r2SCAN+rVV10 predicts that orthorhombic tin monoxide (space group Cmce) has an E_form of -1.27 eV/atom. Measurements on SnO (romarchite, P4/nmm) find a formation enthalpy of -280.71 kJ/mol. GGA-PBE gives rhombohedral NaCeSe2 (space group R-3m) an E_form of -1.64 eV/atom. r2SCAN+rVV10 gives Na3AuS2 (space group R-3c) a magnetization M of 0.00 μB per atom. r2SCAN+U gives hexagonal Li2Fe3SbO8 (space group P6_3mc) a cell volume per atom of 10.5 A^3/atom.